{"compound": "GaLuB₂O₆", "space_group": "R3̄", "method": "mBJ", "theoretical energy band gap [eV]": 6.97}
{"compound": "NiCoY₂Se₆", "space_group": "R3̄", "method": "DFT (LDA)", "atomic volume [Å3/atom]": 18.6}